| compound | space group | case | functional | remark | result |
|---|---|---|---|---|---|
| ordered Mg<sub>0.125</sub>Zn<sub>0.875</sub>Se | #216 | C in an interstitial position, ordered alloy, chemical potentials referenced to the elemental phases | rev-vdW-DF2 with HSE06 band edges | a lower state may be missing; not checked against measurements | defect formation energy with E<sub>F</sub> halfway between the VBM and CBM 5.46 eV; lowest-formation-energy charge state at midgap 1 e |
| 180° wall with an (100) wall plane in the polar o-phase (Pca2_1) of HfO<sub>2</sub> | - | polar layers offset by ½ cell, tetragonal pattern unchanged, biaxial strain -3% in the plane normal to the polar axis | HSE06 on r²SCAN+rVV10 geometries | not checked against measurements | E<sub>m</sub> of the whole wall for one step, with O retained in its cation tetrahedron 1.7 mJ/m² |
| gaseous Rh(MeCp)(CO) | - | name: carbonyl(methylcyclopentadienyl)rhodium | binary-encounter-Bethe (BEB) theory on G0W0 levels//ωB97X-D3(BJ) | not checked against measurements; a ground state's spin is unsure | peak electron-impact total ionization cross section (TICS) 25.5 Å²; peak position of the electron-impact ionization cross section 74 eV |
| amorphous indium-zinc oxide (1:1 In:Zn) | - | In atom (neighbours O at 2.10, 2.15, 2.18, 2.24 and 2.62 Å; H at 1.82 Å; nearest metal In at 3.26 Å; 1.82 Å from the defect) at an O vacancy holding one H (charge -1; as H on metal; the missing O was bonded to 1 In and 3 Zn; nearest metals Zn at 2.2 Å, Zn at 2.2 Å, Zn at 2.2 Å, In at 2.3 Å and Zn at 2.7 Å) | DFT-r2SCAN | such values missed their lab check, which had only other elements; a learned potential made the glass; it may ionize in a larger cell; metals trap two of the electrons, and in HSE06 such forms are almost never as stable as charge +1 | ¹¹⁵In quadrupolar coupling constant C_Q -164 MHz; EFG asymmetry parameter η 0.67 |
| elementary step Rh(acac)(CO)<sub>2</sub>* → Rh(CH<sub>3</sub>C(O)CHC(CH<sub>2</sub>)O)(CO)<sub>2</sub>* + H* on C<sub>2</sub>H<sub>5</sub>-precovered Rh(111) (5.1 C<sub>2</sub>H<sub>5</sub>/nm²) | - | 1.57 nm² cell, acac: acetylacetonate | harmonic transition-state theory on optB88-vdW//rev-vdW-DF2 | the same calculation in rev-vdW-DF2 missed its lab check on clean surfaces' barriers; the barrier may be too high, as the path starts above the reactants' lowest state; may be too fast, as any rise to the separated fragments isn't counted | log10 k<sub>fwd</sub> (s⁻¹) at 200 °C -12.3; log10 k<sub>fwd</sub> (s⁻¹) at 300 °C -8.0; log10 k<sub>fwd</sub> (s⁻¹) at 400 °C -5.0; log10 γ (reaction probability per gas-phase collision with the surface, no blocking by the layer, 300 °C) -13.5 |
| iridium silicide IrSi | #62 | Au dissolved, rich limits from the elemental reference phases or the onset of spontaneous vacancy formation, neglecting secondary compound phases | PBEsol on r²SCAN geometries | the same calculation in r2SCAN missed its lab check; this route is in doubt | activation energy for Ir-vacancy-mediated diffusion at equilibrium under Ir-rich conditions, referenced to the most stable site 4.96 eV; equilibrium E<sub>a</sub> for Ir-vacancy-assisted diffusion from the ground-state site, Si-rich 3.51 eV |
| hydroxylated α-cristobalite SiO<sub>2</sub>(101) (single silanols, 4.9 OH/nm²) | - | band of the bend of OH bonded to Si (mixed with the symmetric Si-O stretch of OH bonded to Si; the 6th highest in wavenumber of 6 such; one mode per cell) at the reacting site before the step Si-O-H* + HfCl4 → Si-O-HfCl3* + HCl (earlier: SiCl4 binds at O-H and loses Cl as HCl, then H2O replaces the grafted group's Cl with OH, releasing HCl (three times)), supercell cross-section 1.6 nm² | rev-vdW-DF2 | such values missed their lab check in r2SCAN+rVV10 | ν̃_harm 783 cm^-1 |
| In-Ga-Zn oxide (amorphous, 1:3:2 metal atomic ratio) | - | In atom (bonded to 5 O at 2.05 to 2.24 Å), defect-free, melt-quenched sample 8 | LAK on r²SCAN geometries | such values missed their lab check, which had only other elements; a learned potential made the glass; the sign means little, as η is near 1 | ¹¹⁵In quadrupolar coupling constant C_Q 223 MHz |